DD-PBE0 on HSE06 geometries run on α-quartz silica [P3221], Tc at the Si position, charge +1, spin 1, about C2 symmetry, nucleus: Tc with 4 O at 1.80 Å, part of the defect and with the most spin (remark: not checked against measurements) finished: e²qQ/h of ⁹⁹Tc = -12.9 MHz
RPBE run on Ru [P63/mmc], ordered alloy with Nb on 1 of 16 Ru sites, neutral Ru15Nb cell of symmetry P-6m2, in tension along [0001], other stresses relaxed finished: true stress at 1% tensile strain = 4.86 GPa, true stress at 2.5% tensile strain = 11.6 GPa, true stress at 5% tensile strain = 21.4 GPa, true stress at 7.5% tensile strain = 29.4 GPa, true stress at 10% tensile strain = 34.4 GPa, true stress at 11.2% tensile strain = 35.0 GPa
HSE06 on r2SCAN geometries run on AlN [P63mc], recoiling Al atom, wurtzite structure, bonded to 4 N, 192-atom cell at 0 K, kicked along [-0.73 1 -0.27 -0.28], 43° from pointing at a bonded neighbour, on a line that passes 1.0 Å from the N atom 3.5 Å ahead, one trajectory after a recoil of 88.7 eV (remark: not checked against measurements) finished: max. PE over trajectory frames (perfect lattice taken as zero) = 64.17 eV
LDA run on Zn-Ti co-doped wurtzite GaN with 8.33% Zn and 8.33% Ti on the cation sites, (0001) film with εxx = εyy = -2% in the film plane, one Ga40Zn4Ti4N48 SQS supercell, all dipoles reversed together via the layered hexagonal structure (remark: the same calculation in r2SCAN+rVV10 missed its lab check; real films switch at far lower fields) finished: Ec,int from the path's maximum slope, forward direction = 46.2 MV/cm, intrinsic switching field from the maximum slope of the energy path, backward = 44.9 MV/cm
r2SCAN+rVV10 run on clean Cu(111) surface, C atom (bonded to 3 H and C; one of 3 alike) of intact adsorbed AsH2(tBu), adsorbed at a surface density of 1.14 × 10¹⁴ per cm² finished: shortest C–H bond length = 1.09 Å, maximum bond distance r_max(C–H) = 1.10 Å, C-C bond distance = 1.52 Å, height h above the top non-H atom of the adsorbate-free slab = 3.5 Å
DD-PBE0 on HSE06 geometries run on cubic C (carbon) [Fd-3m], Nb substitutional, charge 0, spin 1/2, about D2d symmetry, nucleus: Nb with 12 C at 1.89 to 2.59 Å, part of the defect and with the most spin (remark: transition-metal guests' couplings missed their lab check; the orbital term is left out, and may be large) finished: axial part (A∥ − A_iso)/2 of the niobium-93 hyperfine tensor = -78.7 MHz
RPBE on r2SCAN geometries run on cubic RuAl (ruthenium aluminide) [Pm-3m], Ir diffusing by the vacancy mechanism, on the Al sublattice, in a pair with one Al vacancy (remark: not checked against measurements; an upper bound; activation energies built on it missed their lab check) finished: activation energy for migration in three dimensions = 3.66 eV, maximum saddle-point energy of the dopant-moving jumps, with the lowest dopant–vacancy pair as zero = 1.95 eV
r2SCAN run on amorphous Ga2O3, O atom (bonded to 3 Ga; 2.53 Å from the defect) at an O vacancy with one H 2.5 Å away (charge -1; as H on metal; the missing O was bonded to 3 Ga; the metals nearest to the vacant site are Ga at 1.1 Å, Ga at 1.6 Å, Ga at 2.5 Å, Ga at 3.1 Å and Ga at 3.4 Å) (remark: not checked against measurements; a learned potential made the glass; metals trap two of the electrons; without the cell's charged background, about 0.2 eV higher per unit of positive charge; with the core hole its sign may differ) finished: initial-state O 1s core-level shift (CLS) from the mean O binding energy in the defect-free film = -0.63 eV, initial-state chemical shift of the O 1s XPS binding energy from the same atom's defect-free value = -0.76 eV
r2SCAN+rVV10//rev-vdW-DF2 run on reaction Mo(cyclo[CCHCHCHCH])(Cp)* → Mo(Cp)* + cyclo[CCHCHCHCH]* on Mo/N-terminated β-Mo2N(001) (remark: the same calculation in rev-vdW-DF2 missed its lab check; an adsorbate's ring lies on the surface, and has nearly left its metal; the saddle has no imaginary mode on a rigid slab; the barrier may be too low, as DFT didn't follow the whole path; the barrier may be far too high, as the path may not begin at the reactant's lowest pose) finished: ETS − EIS, with the adsorbed reactant as initial state = 1.40 eV
PBEsol run on clean rutile SnO2(110), band of the Sn-Cl stretch of Cl bonded to Sn (one mode per cell) at the reacting site after the step HfCl4 → HfCl3* + Cl*, lateral cell size 1.3 nm² (remark: the product may have lower forms) finished: mean bond length ⟨r⟩ of the stretching bonds = 2.354 Å
rev-vdW-DF2 run on Si0.5Ge0.5(100) with every dimer's Si capped by OH and its Ge by H, the OH groups on alternate sides of the row, band of the bend of GeH bonded to three Si (2 modes per cell) at the reacting site after the step O-H* + MoO2Cl2 → O-MoO2Cl* + HCl, lateral cell size 1.2 nm² (remark: not checked against measurements; one random arrangement of the alloy; the product may have lower forms) finished: surface-normal component of the infrared intensity per cell = 0.3 km/mol
r2SCAN+rVV10 run on bare wurtzite ZnO(10-10), reaction ZrCl4 → ZrCl3* + Cl* (dissociative adsorption), periodic cell with a 1.34 nm² cross section finished: d(Zr–O) of the new bond in the product = 2.00 Å, d(Cl–Zn) of the new bond in the product = 2.28 Å